DFT results

DFT-r2SCAN run on amorphous In-Ga-Zn oxide (In:Ga:Zn = 4:2:3), H atom (of a hydroxyl; nearest O at 0.970 and 2.21 Å; its O has Zn at 2.01 Å (which has 4 O), Zn at 2.26 Å (5 O), In at 2.32 Å (6 O)) at interstitial H (charge -1; as a hydroxyl; nearest metals Zn at 2.3 Å, Zn at 2.5 Å, Zn at 2.7 Å, In at 2.7 Å and In at 2.8 Å) (remark: such values missed their lab check, which had only other elements; a learned potential made the glass; it may ionize in a larger cell; metals trap two of the electrons, and in HSE06 such forms are almost never as stable as charge +1) finished: quadrupole coupling C_Q of ²H = 0.290 MHz, field-gradient asymmetry η = 0.08
DFT-r2SCAN run on β-Si3N4, oxygen-on-nitrogen substitution, N site at Wyckoff position 2c (3-fold axis), q = +1 finished: displacement of O from the lattice site = 0.00 Å
DFT-r2SCAN run on non-crystalline In–Ga–Zn oxide with [In]:[Ga]:[Zn] = 2:1:1, O atom (bonded to 1 In, 1 Ga and 2 Zn; 2.87 Å from the defect) at an O vacancy holding two H (charge +2; as one H on metal and a hydroxyl; the missing O was bonded to 1 In, 1 Ga and 1 Zn; nearest metals Ga at 1.8 Å, Zn at 2.1 Å, In at 2.1 Å, Ga at 3.0 Å and Zn at 3.6 Å) (remark: such values missed their lab check; a learned potential made the glass; includes a lasting rearrangement of the glass) finished: quadrupole coupling C_Q of ¹⁷O = 2.66 MHz, field-gradient asymmetry η = 0.86
RPBE//r²SCAN+rVV10 run on bare (100) face of TiN, reaction SiPh(OMe)3 → SiPh(OMe)2* + OMe* (SiPh(OMe)3 = trimethoxy(phenyl)silane), surface cell area 1.16 nm² (remark: not checked against measurements) finished: reaction energy (from the separated reactants to the adsorbed products) = 0.89 eV
rev-vdW-DF2 run on bare anatase TiO2(101), ordered monolayer of the carboxylic acid C11H5F17O2 (R-COOH → RCOO* + H*, R = 1H,1H,2H,2H-perfluorodecyl, H* on a surface anion), 3.45 molecules per nm², 2 per cell (remark: not checked against measurements) finished: reaction energy per molecule (from the uncoated surface and the gas, negative if favourable) = -1.91 eV, reaction energy per area (from the uncoated surface and the gas, negative if favourable) = -6.6 eV/nm²
r²SCAN on r²SCAN+rVV10 geometries run on clean W(110), C atom (in C2H5Al; bonded to 2 H, C and Al) of reacted AlEt3 (split into C2H5Al (on W) and 2 × C2H5 (on W)), θ = 0.88 nm⁻² (remark: other products may be lower) finished: Bader charge of C (ground state) = -0.64 e
detailed balance with unit sticking on rev-vdW-DF2 run on SiH2I2 adsorbed on Si-terminated C54-TiSi2(111) (remark: this method missed its lab check on binding energies; a pose with a barely broken bond is lower; some starts fell apart, so it may be short-lived) finished: log10 of the desorption rate constant in s⁻¹ (200 °C) = 11.8, log10 of the desorption rate constant in s⁻¹ (300 °C) = 12.6, log10 of the desorption rate constant in s⁻¹ (400 °C) = 13.1
r²SCAN+rVV10 run on amorphous organosilicate dielectric (SiCOH) averaging 0.67 methyl groups per silicon atom (simulated as Si27C18O45H54), one Kr atom, single-cell bottleneck, center-to-nearest-atom distance 1.54 Å in the pristine glass, closest approach 2.74 Å between Kr and H, evaluated at the transition state (remark: the glass is a bond-switching model) finished: Bader charge of Kr = 0.01 e, largest displacement of an atom of the glass = 1.67 Å, strain energy of the glass = 0.68 eV
PBEsol ΔSCF on HSE06 geometries run on nitrided SiO2 on Si0.75Ge0.25(110) strained to Si, mean line of the regular Si atoms inside the amorphous SiO2 in a stack (remark: one small model of the interface; the frozen core made Si's shifts 12% too large in test molecules; includes this model's interface dipole) finished: core-level Si 2p binding-energy shift (relative to the mean line inside the Si0.75Ge0.25) = 3.66 eV
r²SCAN+rVV10 run on layered hexagonal (held flat) GaN with Ca on 8.33% of the cation sites and Ta on 4.17% of the cation sites, stress-free, one quasi-random Ga42Ca4Ta2N48 cell finished: effective coordination number of Ga = 3.7, mean bond length of Ga = 1.961 Å, effective coordination number of Ca = 4.7, mean bond length of Ca = 2.273 Å, effective coordination number of Ta = 4.1, mean bond length of Ta = 1.979 Å
ωB97M-V/SMD//B3LYP-D4 with no outer waters run on [Ti(C4H5NO4)(OH)2(H2O)] in aqueous solution, distorted octahedral, singlet, ligand bound by 1 amine N and 2 carboxyl O; ligand, in any protonation state: iminodiacetate finished: intrinsic atomic orbital charge on Ti = 1.47 e, intrinsic atomic orbital charge on the iminodiacetate ligand = -1.04 e, mean intrinsic atomic orbital charge per hydroxide ligand = -0.32 e, intrinsic atomic orbital charge on the water ligand = 0.20 e, intrinsic atomic orbital charge on the most positive H = 0.446 e
r²SCAN on PBEsol geometries run on Al3Lu (Pm-3m), randomly distributed Lu vacancies, 5.8 defects per 100 lattice sites, i.e. 23% of the Lu sublattice finished: rough share of the projected density of states at the Fermi level (on Lu) = 60 %, rough share of the projected density of states at the Fermi level (on Al) = 40 %
rev-vdW-DF2 run on C2H5SH adsorbed on bare Al(111), undissociated, 0.91 molecules/nm² (remark: the same calculation in r2SCAN+rVV10 missed its lab check) finished: adsorption energy (negative if bound) = -0.56 eV
PBEsol on HSE06 geometries run on alpha-Al2O3 (R-3c), Mg on Al's site next to a vacancy of O, charge 0, spin 1/2, about C1 symmetry, nucleus: O with 4 Al at 1.87 to 1.99 Å, 1.94 Å from the atom with the most spin finished: isotropic ¹⁷O hyperfine coupling a = -17.2 MHz, axial ¹⁷O hyperfine coupling b (A∥ = a + 2b) = -4.38 MHz, quadrupole coupling eQVzz/h of ¹⁷O = 1.72 MHz, net spin on the atom (in its Voronoi cell) = 0.036 electrons
LAK on r²SCAN geometries run on amorphous Ga-Zn oxide (Ga:Zn = 1:1), Ga atom (neighbours O at 1.81, 1.85, 1.93 and 1.97 Å; nearest metal Ga at 3.07 Å; 2.13 Å from the defect) at an O vacancy (charge +1; the missing O was bonded to 1 Ga and 3 Zn; nearest metals Zn at 1.9 Å, Zn at 2.0 Å, Zn at 2.1 Å, Ga at 2.1 Å and Ga at 3.2 Å) (remark: a learned potential made the glass; this form is never the stable one in HSE06) finished: net s spin on the atom (in its PAW sphere) = 0.001 electrons, net p spin on the atom (in its PAW sphere) = 0.001 electrons, net d spin on the atom (in its PAW sphere) = 0.002 electrons
DD-PBE0 on HSE06 geometries run on monoclinic HfO2 (P21/c), vacancy of O, charge -1, spin 1/2, on the O site with 4 Hf at a mean 2.20 Å, about C1 symmetry finished: net spin on all the Hf atoms = 0.69 electrons, net spin on all the O atoms = 0.30 electrons